Task: estimate the r²SCAN result for Bi diffusion by exchange with a vacancy in vanadium nitride (VN) (No. 187) (substitutional on the N site, paired with V_N) (remark: a structure wasn't relaxed in its final electronic state).
Answer: q_Bader(Bi) at the transition state -0.38 e, Bi magnetic moment at the saddle point 0.01 Bohr magnetons, transition-state relaxation volume 28.8 Å^3, minimum Bi-V distance at the transition state 2.29 angstrom and minimum Bi-N distance at the transition state 2.52 angstrom

Q: What does r²SCAN give for bismuth in place of an ruthenium atom in amorphous Ru37Ta37N26 (averaged over sites) (remark: a learned potential made the glass)?
A: The q_Bader(Bi) is -0.12 e, the Bader volume of Bi is 20.2 Å^3, the magnetic moment of Bi is 0 Bohr magnetons and the separation of the bismuth atom from its closest neighbor is 2.68 angstrom.

Q: What does r²SCAN give for a Bi substitutional on Ti in titanium trialuminide (TiAl3) (No. 139)?
A: The Bi Bader charge is -0.78 e, the local magnetic moment on Bi is 0 Bohr magnetons, the relaxation volume is 18.4 Å^3 and the minimum Bi-Al distance is 2.85 angstrom.

Q: What does r²SCAN give for Bi_C at the ISF on the (111) plane in carbon (C) (No. 227) (q = 0, including its carrier, as in heavily doped material)?
A: The Bader charge on Bi at the site closest to the fault plane is 1.54 e, the dNN(Bi), site closest to fault plane is 1.98 angstrom, the Q_Bader(Bi), far from the fault is 1.53 e, the Bi nearest-neighbour distance far from the fault plane is 1.96 angstrom and the relaxation volume Ω_rel in the bulk-like region distant from the fault is 20.7 Å^3.

Task: estimate the r²SCAN result for Bi on Ti's site in amorphous TiN (mean over sites) (remark: a learned potential made the glass).
Answer: q_Bader(Bi) 0.51 e, Bader volume of Bi 22.4 Å^3, magnetic moment of Bi 0 Bohr magnetons and separation of the bismuth atom from its closest neighbor 2.29 angstrom

Task: estimate the r²SCAN result for Bi migration by the vacancy mechanism in AuAl2 (Fm-3m) (on Al's site, paired with a vacancy of Al).
Answer: q_Bader(Bi) at the transition state 0.25 e, Bi magnetic moment at the saddle point 0 Bohr magnetons, transition-state relaxation volume 14.5 Å^3, minimum Bi-Au distance at the transition state 2.75 angstrom and minimum Bi-Al distance at the transition state 3.11 angstrom